Calculated properties

- magnesium vanadium oxide (MgVO<sub>3</sub>) (Cmcm), (010) slab, 10.1 Å film: r²SCAN+rVV10 electron affinity 3.62 eV
- indium aluminum arsenide (InAl<sub>2</sub>As<sub>3</sub>) (Cmc2<sub>1</sub>), (110) slab, 12.3 Å film: HSE06 hybrid DFT electron affinity 3.59 eV
- copper mercury tin sulfide (Cu<sub>2</sub>HgSnS<sub>4</sub>) (Pmn2<sub>1</sub>), (110) slab, 10.1 Å film: optB88-vdW electron affinity 4.93 eV
- (100) Mg<sub>4</sub>MnSTe<sub>4</sub> surface (I-4), 4.9 Å film: GGA-PBEsol electron affinity 4.19 eV